{"formula": "ZnIn2SnO6", "sg": "R3, no. 146", "case": "ion: O, by: vacancy, directions: 3", "xc": "r²SCAN (on a learned potential's structures, which DFT didn't relax again where its forces were small, with any size correction from that potential's own relaxations)", "oxygen vacancy migration energy for three-dimensional diffusion [eV]": 1.12}
{"formula": "(111) Nb6InBi surface", "sg": "Pm-3, no. 200", "xc": "r2SCAN meta-GGA", "surface energy per unit area [J/m²]": 1.87}
{"formula": "(001) BaTl8 surface", "sg": "I4/mmm, no. 139", "xc": "r²SCAN+rVV10", "surface energy per unit area [J/m²]": 0.51}
{"formula": "(11-20) CaAcAl surface", "sg": "P63/mmc, no. 194", "xc": "r2SCAN meta-GGA", "workfunction [eV]": 3.07}
{"formula": "Ti4N3", "sg": "P63mc, no. 186", "xc": "r²SCAN+rVV10", "elongation of the Wulff polyhedron": 1.11, "equilibrium crystal shape (ECS) flatness": 1, "percentage area of the main crystallographic form in the equilibrium habit [%]": 38, "mean surface energy of the equilibrium morphology [J/m²]": 2.476, "formation energy of a 5 nm nanoparticle [eV/atom]": -1.585, "sphericity of the Wulff shape": 0.93}
{"formula": "OsW23N48", "sg": "C222, no. 21", "xc": "r2SCAN meta-GGA", "calculated energy gap [eV]": 0.21}
{"formula": "Sc8N5", "sg": "R-3m", "xc": "r²SCAN+rVV10", "bulk modulus [GPa]": 126}
{"formula": "As2Te2S", "sg": "R-3m, no. 166", "case": "F_i", "xc": "the study of a defect (r²SCAN+rVV10, against HSE06's band edges)", "defect formation enthalpy at mid-gap EF under the growth conditions most favourable to the defect [eV]": 1.00, "midgap interstitial formation energy E_form relative to the elemental phase [eV]": -2.06}
{"formula": "Ba3Sr4O7", "sg": "R-3m, no. 166", "xc": "r2SCAN meta-GGA", "density ρ [g/cc]": 5.50, "decomposition energy ΔEd (compound minus competing phases) [meV per atom]": 22, "energy of cohesion [eV/atom]": 5.23}
{"formula": "LaSbS3", "sg": "P21/c, no. 14", "xc": "r²SCAN+rVV10", "shear modulus G [GPa]": 17, "Young's modulus of elasticity [GPa]": 43}
{"formula": "Cu2HgO4", "sg": "P-1, no. 2", "xc": "r2SCAN meta-GGA", "shear modulus G [GPa]": 21, "Young's modulus of elasticity [GPa]": 55}
{"formula": "Ag8Ta(BC4N4)7(CN)4", "sg": "R3, no. 146", "xc": "r2SCAN meta-GGA", "remark": "the magnetic order is undecided", "maximum on-site magnetic moment [μ_B]": 0.62, "saturation magnetic polarisation Js [T]": 0.02, "energy advantage of parallel spin alignment over the best alternative arrangement [meV per magnetic atom]": 0.0}
{"formula": "Ba4As3", "sg": "I-43d, no. 220", "xc": "r2SCAN meta-GGA", "bulk modulus [GPa]": 33}
{"formula": "MgRuO4", "sg": "I41md", "xc": "r2SCAN meta-GGA", "mean atomic volume [Å^3/atom]": 10.7}
{"formula": "PrPd2Cu3", "sg": "Imm2, no. 44", "xc": "r2SCAN meta-GGA", "density ρ [g/cc]": 9.17, "decomposition energy ΔEd (compound minus competing phases) [meV per atom]": 49, "N(EF) [per eV per atom]": 0.26}
{"formula": "CuGaTeSe", "sg": "I212121, no. 24", "case": "Co_Cu", "xc": "r²SCAN+rVV10, against HSE06's band edges", "position of the defect's donor level below E_CBM [eV]": 0.73, "depth of the defect's deepest level from the nearer band edge [eV]": 0.50, "defect emission peak energy [eV]": 0.60, "classical barrier for nonradiative carrier capture [eV]": 0.74}